Calculated properties

dehydrated amorphous SiO2 with strained, exposed Si sites and 1.4 free OH/nm², C atom (bonded to 2 H and 2 C) of intact adsorbed (2,4-dimethylpentadienyl)(ethylcyclopentadienyl)ruthenium, adsorption density 0.69 nm⁻² / r2SCAN on r2SCAN+rVV10 geometries (remark: one small patch, and a learned potential made the glass; the surface is metastable, as it has a lower form) / Bader charge of C (ground state) 0.11 e / Bader charge of C (with the core hole, counting its charge) -1.08 e / adsorbate's gain of Bader electrons with the core hole (which overstates the charge transfer) 0.07
hydroxylated monoclinic HfO2 (001) facet with 7.6 μ-OH groups per nm², C atom (in C6H18N3Sn; bonded to 3 H and N; C-N 1.48 Å; one of 5 alike) of the adsorbed product of the step O-H* + Sn(NMe2)4 → O-Sn(NMe2)3* + HNMe2, adsorption density 0.95 nm⁻² / r2SCAN on r2SCAN+rVV10 geometries (remark: the product may have lower forms) / Bader charge of C (ground state) 0.30 e / Bader charge of C (with the core hole, counting its charge) -0.81 e / adsorbate's gain of Bader electrons with the core hole (which overstates the charge transfer) 0.15 / range of the initial-state C 1s shifts over the like atoms (highest less lowest) 0.37 eV
bare Ru(0001) slab, C atom (in C2H5; bonded to 3 H and C; one of 2 alike) of reacted GaEt3 (split into C2H5Ga (on Ru) and 2 × C2H5 (on Ru)), adsorption density 0.99 nm⁻² / r2SCAN on r2SCAN+rVV10 geometries (remark: other products may be lower) / Bader charge of C (ground state) 0.00 e / Bader charge of C (with the core hole, counting its charge) -1.09 e / adsorbate's gain of Bader electrons with the core hole (which overstates the charge transfer) 0.62 / range of the initial-state C 1s shifts over the like atoms (highest less lowest) 0.20 eV
bare Mo(110), C atom (in C6H16NSi; bonded to 3 H and C; one of 4 alike) of reacted SiH3(NiPr2) (split into C6H16NSi (on Mo) and H (on Mo)), coverage 0.89 per nm² / r2SCAN on r2SCAN+rVV10 geometries (remark: other products may be lower) / Bader charge of C (ground state) -0.01 e / range of the initial-state C 1s shifts over the like atoms (highest less lowest) 0.11 eV